compound & symmetry & system & functional & remark & result \\
\hline
ScRh$_{6}$P$_{4}$ & P$\bar{6}$ & DFT-r2SCAN optimised crystal structure & DFT-HSE06 & - & ballistic-limit conductance per cross-sectional area, current crossing the (0001) plane 0.328 ×10¹⁵ S/m²; ballistic-limit conductance per cross-sectional area, current crossing the (10$\bar{1}$0) plane 0.126 ×10¹⁵ S/m²; ballistic-limit conductance per cross-sectional area, current crossing the (11$\bar{2}$0) plane 0.131 ×10¹⁵ S/m²; ballistic-limit conductance per cross-sectional area, current crossing the (10$\bar{1}$1) plane 0.285 ×10¹⁵ S/m² \\
TaPt$_{3}$ & Pmmn & structure optimized with r2SCAN, axes chosen so that b > c > a & r2SCAN+SOC & - & ballistic-limit conductance per cross-sectional area, current crossing the (001) plane 0.240 ×10¹⁵ S/m²; ballistic-limit conductance per cross-sectional area, current crossing the (100) plane 0.447 ×10¹⁵ S/m²; ballistic-limit conductance per cross-sectional area, current crossing the (010) plane 0.479 ×10¹⁵ S/m²; ballistic-limit conductance per cross-sectional area, current crossing the (110) plane 0.451 ×10¹⁵ S/m²; ballistic-limit conductance per cross-sectional area, current crossing the (101) plane 0.399 ×10¹⁵ S/m²; ballistic-limit conductance per cross-sectional area, current crossing the (011) plane 0.378 ×10¹⁵ S/m² \\
Ba$_{3}$Ir$_{4}$Ge$_{16}$ & I4/mmm & DFT-r2SCAN optimised crystal structure & DFT-r2SCAN & - & ballistic-limit conductance per cross-sectional area, current crossing the (001) plane 0.251 ×10¹⁵ S/m²; ballistic-limit conductance per cross-sectional area, current crossing the (100) plane 0.327 ×10¹⁵ S/m²; ballistic-limit conductance per cross-sectional area, current crossing the (110) plane 0.323 ×10¹⁵ S/m²; ballistic-limit conductance per cross-sectional area, current crossing the (101) plane 0.324 ×10¹⁵ S/m²; ballistic-limit conductance per cross-sectional area, current crossing the (111) plane 0.321 ×10¹⁵ S/m² \\
Heusler LaAg$_{2}$In & - & DFT-r2SCAN optimised crystal structure & DFT-HSE06 & the lattice has imaginary phonons at 295 K in one or more functionals & ballistic-limit conductance per cross-sectional area, current crossing the (001) plane 0.366 ×10¹⁵ S/m²; ballistic-limit conductance per cross-sectional area, current crossing the (110) plane 0.370 ×10¹⁵ S/m²; ballistic-limit conductance per cross-sectional area, current crossing the (111) plane 0.383 ×10¹⁵ S/m² \\